Simulation summary

Calculations on an O atom (neighbours Ga at 1.85 Å (which has 4 O), In at 2.15 Å (6 O), In at 2.37 Å (4 O), In at 2.44 Å (4 O); 3.06 Å from the defect) at an O vacancy (charge 0; the missing O was bonded to 2 In and 1 Zn; nearest metals In at 1.7 Å, In at 2.0 Å, Zn at 2.6 Å, Ga at 3.4 Å and Ga at 3.7 Å) in amorphous InGaZnO4 with LAK on r²SCAN geometries (remark: such values missed their lab check; a learned potential made the glass) yield a ¹⁷O quadrupolar coupling constant C_Q of 3.48 MHz and a quadrupolar asymmetry parameter ηQ of 0.76.